Simulation summary

non-crystalline In–Ga–Zn oxide with [In]:[Ga]:[Zn] = 3:1:1, metal with a share of the trapped electrons at interstitial H (charge -1; with two electrons trapped on metals)
functional: HSE06 ΔSCF on r²SCAN geometries
remark: not checked against measurements; a learned potential made the glass; most sites may ionize in a larger cell; some sites aren't minima in HSE06; most sites include a lasting rearrangement of the glass; most sites are probably less stable than at charge +1
intersite spread in the chemical shift of the In 3d photoelectron binding energy (1σ, restricted to the 38 sites where that atom is In): 0.29 eV